When NbCoNi₃Ag (No. 160) is calculated with LDA, the polycrystalline P-wave velocity is 6.253 km s⁻¹, the vt (polycrystal) is 3.333 km s⁻¹ and the elastic-constant Debye temperature TD is 486.1 K.
We ran OFR2 on Sb3SeS2 (P1) (remark: doubtful: it includes the strain energy of another functional's geometry) and found that its mixing energy relative to SbSe and SbS in the Imm2 structure is 3.428 meV atom⁻¹.
When substitutional Te on the P site (TeP) in HfTiAsP (No. 186) (1 out of 8) is calculated with HSE06, the density of states within about 0.4 eV of the Fermi energy is 0.278 states/eV per atom.
When In₃GaPAs₃ (No. 1) is calculated with PBEsol, the atomic volume is 26 Å³ per atom.
We ran r²SCAN on a (110)-oriented CdSn₄Te₅ surface (No. 79) (13.9 Å slab) (remark: doubtful: the gap is so narrow that the bands may be crossed or inverted) and found that its calculated minimum direct energy gap is 0.614 eV.
When a (112̄0)-oriented InCrO₂ surface (No. 166) (9.0 Å slab) is calculated with PBEsol+DMFT, the calculated bandgap is 0.0 eV.
We ran LDA on substitutional Hf on the vanadium site (Hf_{V}) in VW₂B₂ (No. 127) (1 out of 6) and found that its density of states within about 0.4 eV of the Fermi energy is 0.463 states/eV per atom.
When substitutional Si on the Ga site (SiGa) (site 3 of 3) in Y₂PdCu₃Ga₄ (No. 21) (1 out of 12) is calculated with r²SCAN, the density of states within about 0.4 eV of the Fermi energy is 0.450 states/eV per atom.